DFT results

4H-carborundum, C_i defect, 4H structure, spin-1 center with net charge 0 and roughly Cs symmetry / PBEsol on HSE06 geometries / spin population summed over all C atoms: 1.54 electrons / spin population summed over all Si atoms: 0.46 electrons